Computed values

According to HSE06 on r2SCAN geometries, an O atom (bonded to 1 In, 1 Ga and 1 Zn; to 1 In, 1 Ga and 2 Zn without the defect; 3.19 Å from the defect) at an O vacancy holding one H (charge -1; as H on metal; the missing O was bonded to 1 Ga and 2 Zn; nearest metals Ga at 1.7 Å, Zn at 1.9 Å, Zn at 2.1 Å, Ga at 3.2 Å and Ga at 3.6 Å) in InGaZnO4 in the amorphous state (remark: such values missed their lab check; a learned potential made the glass; it may ionize in a larger cell; metals trap two of the electrons, and in HSE06 such forms are almost never as stable as charge +1) has a quadrupole coupling C_Q of ¹⁷O of 5.59 MHz.